Computed values

| compound | symmetry | case | functional | average distance d_avg from V to the 4 nearest atoms [angstrom] |
|---|---|---|---|---|
| La2VWN4 | #47 | SL with (m, n) = (3, 3) | r²SCAN | 1.980 |